DFT results

At the vdW-DF-C09 level, Hg-site In (In_Hg) in mercury zinc oxide HgZnO2 (I-42d) (1/8 substitution) (remark: doubtful: it includes the strain energy of another functional's geometry) shows a ΔE_sub of -2.39 eV.